DFT results

IrMoNi (space group Imm2), Ir-193 Moessbauer spectrometry | r²SCAN | isomer shift against Ir metal (Ir): 1.12 mm/s
Ga₃Ir₂Sr₂ (space group C2/m), Ir-193 Moessbauer spectrometry | r²SCAN | isomer shift against Ir metal (Ir): 0.40 mm/s
CoIrP₂Sr (space group I4̄m2), Ir-193 Moessbauer spectrometry | r²SCAN | isomer shift against Ir metal (Ir): 0.26 mm/s
IrPd₂Rh (space group R3m), Ir-193 Moessbauer spectrometry | r²SCAN | isomer shift against Ir metal (Ir): 0.28 mm/s
IrLaZn₁₁ (space group C2/m), Ir-193 Moessbauer spectrometry | r²SCAN | isomer shift against Ir metal (Ir): -0.39 mm/s
InIr₂Ti₂ (space group P4/mbm), Ir-193 Moessbauer spectrometry | r²SCAN | isomer shift against Ir metal (Ir): 1.42 mm/s
Ir₂Ti₃W (space group P4/mmm), Ir-193 Moessbauer spectrometry | r²SCAN | isomer shift against Ir metal (Ir): 1.23 mm/s